* clean (111) facet of Pt, (cyclopentadienyl)tris(dimethylamido)hafnium adsorbed, 1.07 nm² cell, gas at 10 Pa: transition-state theory on rev-vdW-DF2//r2SCAN+rVV10 (remark: this method missed its lab check on desorption; its electronic state is in doubt) log10 of the equilibrium fractional coverage by the intact molecule, ignoring reactions (250 °C) 0.0
* clean TiN(100), bis(ethylcyclopentadienyl)ruthenium adsorbed on a full inhibitor layer of iodoethane (bound by EtI → C2H5* + I*; 1.7 per nm²), 1.78 nm² cell, gas at 10 Pa: transition-state theory on r2SCAN+rVV10 (remark: not checked against measurements; with estimated vibrations) log10 of the equilibrium fractional coverage by the intact molecule, ignoring reactions (250 °C) 0.0
* bare TiC(100), bis(cyclopentadienyl)ruthenium adsorbed, 1.21 nm² cell, gas at 10 Pa: transition-state theory on r2SCAN+rVV10 (remark: not checked against measurements) log10 of the equilibrium fractional coverage by the intact molecule, ignoring reactions (250 °C) -6.2
* clean (111) facet of Cu, RuO4 adsorbed on a full inhibitor layer of butyltrihydroxysilane (bound by Si(nBu)(OH)3 → SiC4H11O3* + ½ H2; 5.4 per nm²), 1.48 nm² cell, gas at 10 Pa: transition-state theory on rev-vdW-DF2//r2SCAN+rVV10 (remark: not checked against measurements; the reference layer relaxed to a lower form; with estimated vibrations) log10 of the equilibrium fractional coverage by the intact molecule, ignoring reactions (250 °C) -8.6
* clean (110) facet of W, Hf(NO3)4 adsorbed on a full inhibitor layer of aniline (bound by aniline → C6H6N* + ½ H2; 2.7 per nm²), 1.48 nm² cell, gas at 10 Pa: transition-state theory on rev-vdW-DF2//r2SCAN+rVV10 (remark: not checked against measurements; the adsorbed precursor is ionized, so this holds only at about one per cell; with estimated vibrations) log10 of the equilibrium fractional coverage by the intact molecule, ignoring reactions (250 °C) -3.9
* a-HfO2 (6.7 OH/nm²), HfCl4 adsorbed on a full inhibitor layer of 1,2,4-triazole (bound by triazole + OH* → C2H2N3* + H2O; 4.2 per nm²), 1.19 nm² cell, gas at 10 Pa: transition-state theory on HSE06-D3(BJ)//r2SCAN+rVV10 (remark: not checked against measurements; one patch of a glass that a learned potential made; with estimated vibrations) log10 of the equilibrium fractional coverage by the intact molecule, ignoring reactions (250 °C) -0.1
* (2×2) oxygen-covered Ru(0001) surface (¼ ML in threefold hcp sites), bis(ethylcyclopentadienyl)ruthenium adsorbed on a full inhibitor layer of aniline (bound by aniline → C6H6N* + ½ H2; 4.0 per nm²), less one molecule per cell,, 1.76 nm² cell, gas at 10 Pa: transition-state theory on r2SCAN+rVV10 (remark: not checked against measurements; with estimated vibrations) log10 of the equilibrium fractional coverage by the intact molecule, ignoring reactions (250 °C) -6.8
* a-Al2O3 (7.2 OH/nm²), MoCl5 adsorbed on a full inhibitor layer of benzoic acid (bound by PhCOOH + OH* → C7H5O2* + H2O; 4.5 per nm²), 1.11 nm² cell, gas at 10 Pa: transition-state theory on r2SCAN+rVV10 (remark: not checked against measurements; one patch of a glass that a learned potential made; the slab has a lower form; with estimated vibrations) log10 of the equilibrium fractional coverage by the intact molecule, ignoring reactions (400 °C) -9.5